## SiO2-covered Si(001) strained by 1.5% in biaxial compression, Si atom (bonded to 4 Si at 2.34 to 2.58 Å; 2.1 Å from the defect's centre; 6.3 Å into the Si from the interface) at a Si vacancy (charge -1; spin moment 1 μB; 7.7 Å into the Si from the interface) in a stack
PBEsol ΔSCF on HSE06 geometries results
remark: atoms' shifts narrowly missed their lab check; one small model of the interface; the frozen core made Si's shifts 12% too large in test molecules; not converged with the cell's size
initial-state part of the Si 2p shift (relative to the mean line inside the Si without the defect): -0.43 eV